Calculated properties

| formula | space group | case | theory | result |
|---|---|---|---|---|
| Cu2ZnSnO4 | P4mm | at a pressure of 4.5 GPa | LDA | mean density of states in a window of roughly ±0.2 eV centred on EF 0.294 states/eV per atom |
| VPtNi | Imm2 | -3.6% biaxial strain in the (010) plane, other dimensions held | GGA-PBEsol | mean density of states in a window of roughly ±0.2 eV centred on EF 0.727 states/eV per atom; ⟨vF⟩ 4.023 10⁵ m/s |
| CrMoB8 | C2/m | - | LDA | mean density of states in a window of roughly ±0.2 eV centred on EF 0.107 states/eV per atom |
| MnLi | Pm-3m | on the lattice of MnV | r²SCAN | mean density of states in a window of roughly ±0.2 eV centred on EF 0.722 states/eV per atom; ⟨vF⟩ 3.127 10⁵ m/s; spin polarisation near the Fermi level -71.89 %; largest atomic spin magnetic moment 3.687 μB |
| FePtNi2 | Pmmm | (001) in-plane biaxial strain of -2.4% | LDA | mean density of states in a window of roughly ±0.2 eV centred on EF 1.132 states/eV per atom; ⟨vF⟩ 2.628 10⁵ m/s; spin polarisation near the Fermi level -29.99 %; largest atomic spin magnetic moment 2.595 μB; elastic strain energy 16.44 meV per atom; mean in-plane stress σ∥ (positive = tensile) -9.527 GPa |
| CaSi2 | Fm-3m | - | LDA | mean density of states in a window of roughly ±0.2 eV centred on EF 0.433 states/eV per atom; ⟨vF⟩ 6.146 10⁵ m/s; E − E(R-3m) 838.9 meV per atom |
| TaNb | Cmmm | +0.75% shear strain between [010] and [001] | GGA-PBE | mean density of states in a window of roughly ±0.2 eV centred on EF 1.435 states/eV per atom; ⟨vF⟩ 5.234 10⁵ m/s; elastic strain energy 0.169 meV per atom; τ 0.409 GPa |
| V4CN3 | P3m1 | at a pressure of 3 GPa | r²SCAN | mean density of states in a window of roughly ±0.2 eV centred on EF 0.654 states/eV per atom |